{"compound": "sapphire (alumina)", "system": "carbon at the aluminum position adjacent to zinc at the aluminum position, charge +3, spin 3/2, about C3 symmetry, nucleus: Zn with 3 O at 1.88 Å, part of the defect, 5.19 Å from the atom with the most spin", "method": "HSE06 hybrid DFT", "remark": "a state with opposed spins is lower; the ground state is unsure; the isotropic part lacks core polarization", "⁶⁷Zn HFC tensor eigenvalue of least magnitude [MHz]": 0.01, "zinc-67 hyperfine interaction along the principal axis of intermediate coupling strength [MHz]": 0.01, "⁶⁷Zn A-tensor principal value (largest by magnitude) [MHz]": 0.10}
{"compound": "gallium nitride", "system": "manganese at the gallium position adjacent to zinc at the gallium position, charge -1, spin 2, about Cs symmetry, nucleus: Zn with 4 N at 2.02 to 2.09 Å, part of the defect, 3.11 Å from the atom with the most spin", "method": "HSE06 hybrid DFT", "remark": "the isotropic part lacks core polarization", "⁶⁷Zn HFC tensor eigenvalue of least magnitude [MHz]": 2.23, "zinc-67 hyperfine interaction along the principal axis of intermediate coupling strength [MHz]": 2.52, "⁶⁷Zn A-tensor principal value (largest by magnitude) [MHz]": 2.70}
{"compound": "monoclinic gallium oxide", "system": "iron at the gallium position adjacent to zinc at the gallium position, charge 0, spin 2, on the Ga site with 4 O at a mean 1.84 Å and the Ga site with 6 O at a mean 2.00 Å, about C1 symmetry, nucleus: Zn with 4 O at 1.90 to 2.03 Å, part of the defect, 3.37 Å from the atom with the most spin", "method": "HSE06 hybrid DFT", "remark": "the isotropic part lacks core polarization", "⁶⁷Zn HFC tensor eigenvalue of least magnitude [MHz]": 1.21, "zinc-67 hyperfine interaction along the principal axis of intermediate coupling strength [MHz]": 1.40, "⁶⁷Zn A-tensor principal value (largest by magnitude) [MHz]": 2.05}